DFT results

* monoclinic RbCu2AgTeSe (space group No. 8): PBEsol cell volume per atom 30 Å3/atom